Simulation summary

We ran HSE06 hybrid DFT on hexagonal Al3 C3 Ho1 [P63/mmc] (remark: 4f levels left out) and found that its theoretical band gap is 0.6 eV.

We ran r2SCAN meta-GGA on tetragonal Au4 In2 La1 [I4/mmm] and found that its G is 29.3 GPa, its tensile modulus is 80.4 GPa, its Poisson's ratio is 0.37, its crystallographic density D_x is 13 g/cm^3, its inverse volume compressibility is 102 GPa and its elastic anisotropy index Aᵁ is 0.93.